bare Cu(111) surface, As atom (bonded to 3 N, and to Cu of the surface) of intact adsorbed As(NMe2)3, coverage 1.14 × 10¹⁴ cm⁻² by RPBE ΔSCF on r2SCAN+rVV10 geometries (remark: not checked against measurements) => core-level As 3d5/2 binding-energy shift (relative to As bonded to 3 N in gaseous As(NMe2)3, after adding the adsorbate-free surface's work function) -0.24 eV
bare Si0.5Ge0.5(100), with buckled dimers (p(2×2)), As atom (in AsH2; bonded to 2 H, and to Si of the surface) of reacted AsH3 (split into AsH2 (on Si) and H (on Si)), coverage 0.82 per nm² by HSE06 ΔSCF on r2SCAN+rVV10 geometries (remark: not checked against measurements; one random arrangement of the alloy; other products may be lower) => core-level As 3d5/2 binding-energy shift (relative to As bonded to 3 H in gaseous AsH3) -2.71 eV